First-principles data

Q: What does PET-MAD, in a cluster expansion on structures that the potential relaxed and DFT didn't give for cubic LiPa$_{3}$O$_{8}$ (lithium protactinium oxide) in Pm-3m, No. 221 (pair: Li Pa)?
A: The ordering energy ΔE$_{ord}$ (CE trained on ML potential energies) is 29 meV atom⁻¹.